Calculated properties

r²SCAN gives wurtzite-structure AlN with 33.3% of its cation sites occupied by Lu ((0001) thin film under 0% biaxial strain, one quasirandom Al32Lu16N48 supercell) (remark: the same calculation in r2SCAN+rVV10 missed its lab check) a thickness coupling coefficient kt² of 15.1 %.

GGA-PBEsol predicts that wurtzite AlN with Ge on 12.5% of the cation sites and compensating vacancies on 4.17% of the cation sites (stress-free, one quasi-random Al40Ge6N48 cell) (remark: the same calculation in r2SCAN+rVV10 missed its lab check) has a thickness coupling coefficient kt² of 7.3 %.

HSE predicts that wurtzite-structure ZnO with 33.3% of its cation sites occupied by Mg (zero pressure, one Zn32Mg16O48 SQS) (remark: not checked against measurements) has a thickness coupling coefficient kt² of 10.9 %.

r²SCAN+rVV10 gives wurtzite-structure GaN with 33.3% of its cation sites occupied by Y ((0001) thin film under +2% biaxial strain, one quasirandom Ga32Y16N48 supercell) (remark: not checked against measurements) a thickness coupling coefficient kt² of 13.5 %.

DFT-LDA predicts that Mg/Si co-substituted wurtzite Al0.67Sc0.33N with cation-site fractions of 8.33% Mg and 8.33% Si (zero pressure, one Al24Sc16Si4Mg4N48 SQS) (remark: the same calculation in r2SCAN+rVV10 missed its lab check) has a thickness coupling coefficient kt² of 31.5 %.

r²SCAN gives wurtzite GaN with La on 33.3% of the cation sites ((0001) film at +2% biaxial strain, one quasi-random Ga32La16N48 cell) (remark: not checked against measurements; functionals disagree widely) a thickness coupling coefficient kt² of 2.8 %.

r²SCAN gives Mg/Ti co-substituted wurtzite GaN with cation-site fractions of 12.5% Mg and 12.5% Ti (zero pressure, one Ga36Mg6Ti6N48 SQS) (remark: not checked against measurements) a thickness coupling coefficient kt² of 3.1 %.

DFT-LDA predicts that Ge-substituted wurtzite Zn0.67Mg0.33O (cation-site fraction 2.08%) with compensating cation vacancies (cation-site fraction 2.08%) (zero pressure, one Zn30Mg16GeO48 SQS) (remark: not checked against measurements) has a thickness coupling coefficient kt² of 12.5 %.

r²SCAN+rVV10 predicts that wurtzite-structure AlN with 8.33% of its cation sites occupied by In ((0001) thin film under 0% biaxial strain, one quasirandom Al44In4N48 supercell) (remark: this method missed its lab check) has a thickness coupling coefficient kt² of 6.3 %.

GGA-PBEsol predicts that wurtzite-structure Al0.75Sc0.25N with 8.33% of its cation sites occupied by La (zero pressure, one Al32Sc12La4N48 SQS) (remark: the same calculation in r2SCAN+rVV10 missed its lab check) has a thickness coupling coefficient kt² of 16.8 %.

r²SCAN+rVV10 predicts that Zn/Si co-substituted wurtzite AlN with cation-site fractions of 8.33% Zn and 8.33% Si (zero pressure, one Al40Zn4Si4N48 SQS) (remark: this method missed its lab check) has a thickness coupling coefficient kt² of 5.7 %.

GGA-PBEsol gives wurtzite-structure AlN with 8.33% of its cation sites occupied by Lu ((0001) thin film under -2% biaxial strain, one quasirandom Al44Lu4N48 supercell) (remark: the same calculation in r2SCAN+rVV10 missed its lab check) a thickness coupling coefficient kt² of 5.3 %.